With rev-vdW-DF2, we obtain for the band of the Si-O stretch of O bonded to Mo and Si (mixed with the rock of CH3 bonded to N; one mode per cell) at the reacting site after the step O-H* + Mo(NtBu)2(NMe2)2 → O-Mo(NtBu)2(NMe2)* + HNMe2 on α-cristobalite SiO2(101) with 4.9 single silanols per nm² (1.6 nm² cell) (remark: not checked against measurements; the product may have lower forms) an IR intensity per cell with the field normal to the surface of 13 km/mol.